Q: What does PBEsol give for La substituting for Ba in Ba3Ac (space group P63/mmc) (1 in 18)?
A: The substitution energy is 0.32 eV.

Q: What does r²SCAN give for a substitutional Ca impurity at the Sr site in Sr2TiFeO6 (space group Fm-3m) (1 out of 8)?
A: The substitution energy is 0.33 eV.

Task: estimate the r²SCAN result for a substitutional Ti impurity at the W site in ordered W0.25Mo0.75N (space group P-3m1) (1 out of 4).
Answer: substitution energy -3.42 eV

Q: What does MACE-MPA-0 (machine-learned potential) give for a substitutional Al impurity at the Ni site (next to 12 Ni) in CuNi7 (space group Fm-3m) (1 out of 28)?
A: The substitution energy is -1.56 eV.

Q: What does LDA give for a substitutional P impurity at the Si site (site 4 of 5) in ordered Sn0.375Si0.625 (space group P3m1) (1 out of 20) (remark: doubtful: it includes the strain energy of another functional's geometry)?
A: The substitution energy is -0.09 eV.

Task: estimate the PET-OMat-S (machine-learned potential) result for a substitutional Zn impurity at the Si site in ordered NiGe0.5Si0.5 (space group P21/m) (1 out of 8).
Answer: substitution energy 0.66 eV

Q: What does PBE give for W substituting for Nb in TaNbAl6 (space group P4/mmm) (1 in 4) (remark: doubtful: it includes the strain energy of another functional's geometry)?
A: The substitution energy is 1.29 eV.

Task: estimate the r²SCAN result for a substitutional Al impurity at the Si site (site 2 of 3) in NbSi3C4 (space group P3m1) (1 out of 12).
Answer: substitution energy 0.18 eV

Task: estimate the PET-OMAD-S (machine-learned potential) result for a substitutional Zr impurity at the Hf site (next to 2 C and 4 N) in TiHf2C2N (space group I4mm) (1 out of 10).
Answer: substitution energy 0.12 eV

Task: estimate the PBEsol result for a substitutional In impurity at the Sn site (site 2 of 2) in HgZn2Sn3P6 (space group P-4m2) (1 out of 6) (remark: doubtful: it includes the strain energy of another functional's geometry).
Answer: substitution energy 0.32 eV

Q: What does PET-OMat-S (machine-learned potential) give for a substitutional Pd impurity at the Pt site in NaPt3B (space group P6/mmm) (1 out of 18)?
A: The substitution energy is 0.17 eV.

Q: What does PBE+D3(BJ) give for a substitutional P impurity at the Te site in ordered WS1.5Te0.5 (space group Pmn21) (1 out of 4)?
A: The substitution energy is 0.33 eV.

Task: estimate the PET-OMAD-S (machine-learned potential) result for Bi substituting for La in orthorhombic LaScO3 (space group Pnma) (1 in 8).
Answer: substitution energy 3.84 eV

Task: estimate the PBEsol result for a substitutional Ga impurity at the Si site in TiTaSi2 (space group P-6m2) (1 out of 18).
Answer: substitution energy 0.40 eV

Q: What does PBE give for a substitutional Mn impurity at the Co site in CoNi2Si6 (space group P-3m1) (1 out of 4) (remark: doubtful)?
A: The substitution energy is 0.81 eV.

Task: estimate the PBEsol result for O substituting for N (next to 3 Nb and 3 Ta) in TaNb3N4 (space group P-6m2) (1 in 16).
Answer: substitution energy -0.50 eV

Task: estimate the PBEsol result for a substitutional In impurity at the Ag site in AgAl3 (space group C2/m) (1 out of 9).
Answer: substitution energy 0.73 eV

Task: estimate the PET-MAD-S 1.6 (machine-learned potential) result for a substitutional Se impurity at the As site in ordered AlSb0.5As0.5 (space group P-4m2) (1 out of 8).
Answer: substitution energy -0.33 eV

Q: What does MACE-MPA-0 (machine-learned potential) give for a substitutional Mn impurity at the vanadium site in VTiSi2 (space group Cmmm) (1 out of 8)?
A: The substitution energy is 0.32 eV.

Q: What does rev-vdW-DF2 give for a substitutional Bi impurity at the Se site in PtSeTe (space group P3m1) (1 out of 9) (remark: doubtful: it includes the strain energy of another functional's geometry)?
A: The substitution energy is 0.46 eV.

Task: estimate the PBE result for Sb substituting for Sn (site 3 of 4) in SnSi2 (space group Cm) (1 in 12) (remark: doubtful: it includes the strain energy of another functional's geometry).
Answer: substitution energy 0.36 eV

Task: estimate the PBEsol result for a substitutional As impurity at the N site (site 2 of 3) in HfTiNbN3 (space group C2) (1 out of 15) (remark: doubtful).
Answer: substitution energy 4.87 eV

Task: estimate the PBE result for a substitutional Sn impurity at the Si site in ordered Ge1.5Si1.5N4 (space group P31c) (1 out of 6).
Answer: substitution energy 3.95 eV

Task: estimate the WC result for V substituting for W in Li2TiWO6 (space group R3) (1 in 4) (remark: doubtful: it includes the strain energy of another functional's geometry).
Answer: substitution energy 1.95 eV